We ran r2SCAN on fcc Cu(110) surface with one Ti adatom per surface cell (surface cell area 108 Å²) and found that its average interfacial Cu-Ti bond length (added atoms to substrate) is 2.73 angstrom.